First-principles data

1. adsorbed Ta(NH$_2$)F$_3$ on ε-TaN(10$\bar{1}$1) (N termination): rev-vdW-DF2 shortest bond from adsorbate Ta to surface N 2.13 Å, shortest bond from adsorbate Ta to surface Ta 2.76 Å, shortest bond from adsorbate F to surface Ta 2.10 Å, shortest bond from adsorbate N to surface Ta 2.19 Å, longest Ta-F bond length within the adsorbate 2.14 Å, Ta-N bond length within the adsorbate 2.15 Å